First-principles data

r²SCAN gives a neutral Cd vacancy in CdAl2SnO6 (R3) (40-atom cell, from the pure elements) a formation energy of 5.87 eV.

PET-OMat-S (machine-learned potential) predicts that neutral Al_i in hexagonal Al2SrP2 (P63/mmc, hexagonal) (40-atom cell, μi = μi(pure element)) has a formation energy of 1.66 eV.

DFT-LDA predicts that a neutral Pt vacancy (site 1 of 4) in HfMoPt4Si6 (Pm) (24-atom cell, from the pure elements) (remark: doubtful: it includes the strain energy of another functional's geometry) has a formation energy of 3.19 eV.

r²SCAN+rVV10 predicts that neutral Va_Ni (6-fold site) in rhombohedral Ni9W4 (R-3m, rhombohedral) (Ni-rich case, periodic cell with 52 atoms) has a formation energy of 1.58 eV.

r²SCAN gives a neutral Te vacancy (3-fold site) in Rb2Te5 (C2/m) (28-atom cell, Rb-rich) a formation energy of -0.30 eV.

vdW-DF predicts that neutral Y_Zn in monoclinic Zn2Y3Si4 (C2/m, monoclinic) (27-atom cell, μi = μi(pure element)) (remark: doubtful: it includes the strain energy of another functional's geometry) has a formation energy of 3.25 eV.

GGA-PBEsol predicts that a neutral Pt-on-Si antisite (site 1 of 3) in Y2PtNi3Si4 (P-4m2) (30-atom cell, from the pure elements) has a formation energy of 1.02 eV.

GGA-PBEsol predicts that neutral Va_Ag (site 1 of 2) in tetragonal Ag3Au (I4/mmm, tetragonal) (Au-rich case, periodic cell with 32 atoms) has a formation energy of 0.96 eV.

GGA-PBEsol gives neutral O_i in cubic BiTa3K4O12 (Im-3m, cubic) (40-atom cell, μi = μi(pure element)) a formation energy of 2.14 eV.

PET-OMAD-S (machine-learned potential) gives a neutral Se-on-Sn antisite (site 1 of 3) in Sn5TeSe5 (P-1) (33-atom cell, from the pure elements) a formation energy of 1.06 eV.

r²SCAN gives a neutral Ba vacancy in Ba2PdAu6Si (R-3m) (30-atom cell, from the pure elements) a formation energy of 3.35 eV.

r²SCAN predicts that neutral Cu_Ni in trigonal In3CuNi (P3m1, trigonal) (30-atom cell, μi = μi(pure element)) has a formation energy of 0.68 eV.

HSE predicts that neutral Va_Se (site 1 of 2) in a sheet of Zr3Se4Te2 (27-atom cell, μi = μi(pure element)) (remark: doubtful: it includes the strain energy of another functional's geometry) has a formation energy of 3.14 eV.

r²SCAN+D3(BJ) gives neutral Va_Ru (12-fold site) in cubic Ru7Zr4Si6 (Im-3m, cubic) (34-atom cell, μi = μi(pure element)) a formation energy of 2.12 eV.

SevenNet-0 (machine-learned potential) predicts that neutral O_i in orthorhombic GaAg14Ge (Amm2, orthorhombic) (32-atom cell, μi = μi(pure element)) has a formation energy of -0.89 eV.

r²SCAN gives neutral Va_Pb in orthorhombic CdPb2S3 (Immm, orthorhombic) (30-atom cell, μi = μi(pure element)) a formation energy of 2.34 eV.

PET-OMat-S (machine-learned potential) gives neutral Va_S (site 4 of 7) in monoclinic Mo3TiS7Se (Pm, monoclinic) (24-atom cell, μi = μi(pure element)) (remark: doubtful: it includes the strain energy of another functional's geometry) a formation energy of 1.76 eV.

r²SCAN gives neutral Bi_S in trigonal potassium bismuth disulfide (P-3m1, trigonal) (36-atom cell, μi = μi(pure element)) a formation energy of 3.04 eV.

BEEF-vdW predicts that neutral As_i in monoclinic TiSc5As6 (C2/m, monoclinic) (36-atom cell, μi = μi(pure element)) (remark: doubtful: it includes the strain energy of another functional's geometry) has a formation energy of 4.25 eV.

GGA-PBEsol gives neutral Va_In (5-fold site) in tetragonal In7Pt2Ca (I4/mmm, tetragonal) (30-atom cell, μi = μi(pure element)) a formation energy of 1.33 eV.

SevenNet-l3i5 (machine-learned potential) gives neutral Va_Co in monoclinic CoFeAs4 (P2/m, monoclinic) (24-atom cell, μi = μi(pure element)) a formation energy of 1.60 eV.

PET-OMat-S (machine-learned potential) predicts that a neutral Zr vacancy in ZrAgCu (P-6m2) (36-atom cell, from the pure elements) has a formation energy of 2.26 eV.

HSE predicts that neutral Va_Si (site 1 of 2) in tetragonal La8Si5As (I-4, tetragonal) (28-atom cell, μi = μi(pure element)) (remark: doubtful: it includes the strain energy of another functional's geometry) has a formation energy of 2.31 eV.

OFR2 gives neutral Ti_i in tetragonal Ti4HfN4 (I4/m, tetragonal) (36-atom cell, μi = μi(pure element)) (remark: doubtful: it includes the strain energy of another functional's geometry) a formation energy of 6.63 eV.